Calculated properties

Calculations on the (11-20) HgGa4P4Se surface (R3m) (3.9 Å thin film) with HISS+SOC yield an electron affinity of 3.8 eV.

Calculations on the (100) Ag2AlBSe4 surface (I-4) (14.4 Å thin film) with HSE06 yield an electron affinity of 4.6 eV.

Calculations on a (11-20)-oriented surface of ZnSe (zinc selenide) (R3m) (6.0 Å thin film) with PBEsol yield an electron affinity of 3.6 eV. As measured, ZnSe (F-43m) has an electron affinity of 4.06 eV.

With mBEEF, we obtain for the (010) surface of AgInTiS3 (Cmcm) (15.1 Å film) an electron affinity of 4.4 eV.

Calculations on the (010) In2Al2PSb3 surface (Cm) (8.7 Å thin film) with HSE06 yield an electron affinity of 3.8 eV.

Calculations on the (010) ordered CaS0.8Se0.2 surface (C2/m) (6.0 Å thin film) with HSE06 yield an electron affinity of 2.3 eV.

Calculations on a sheet of MnS2 with r2SCAN+rVV10 yield an electron affinity of 5.4 eV.

Calculations on a nanosheet of ordered PtS0.5Se1.5 (Pm) (1L nanosheet) with LDA (remark: doubtful) yield an electron affinity of 4.7 eV.

Calculations on the (11-20) MgCd3S3Se surface (P3m1) (6.2 Å thin film) with PBEsol yield an electron affinity of 3.9 eV.

Calculations on a (100)-oriented surface of KNa2P (potassium sodium phosphide) (Pmmn) (9.8 Å thin film) with HSE12 yield an electron affinity of 2.5 eV.

Calculations on the (110) Ca2Ge3O8 surface (C2/m) (10.3 Å thin film) with HISS yield an electron affinity of 2.6 eV.

With HSE06, we obtain for the (010) Ca2MgSbBi surface (Cmc21) (8.7 Å thin film) an electron affinity of 2.5 eV.